r²SCANh run on Hg6Cd2ZrTi7O24 in R3 finished: theoretical SOC-corrected band gap = 3.15 eV, mass per unit volume = 8.00 g/cc, formation energy with respect to competing phases = 84 meV per atom
r²SCAN run on Cs3SrBiZrTe3 in P2_1 finished: bulk modulus = 16 GPa